crystal  symmetry  system  method  result
Fe2GaGe  Fm-3m, No. 225  -  HSE06  calculated band gap 0.00 eV
TiWGe2Si2  C2  -  PBEsol  B0 167 GPa
LaYPd2  P4/mmm, No. 123  -  PBEsol  cell volume per atom 22.2 Å^3/atom
A15 Nb3Rh  -  -1% uniaxial strain parallel to [110]  r2SCAN  average DOS within approximately ±0.2 eV of the Fermi level 0.662 states/eV per atom; strain energy 1.155 meV atom⁻¹; uniaxial tensile stress (negative in compression) -2.168 GPa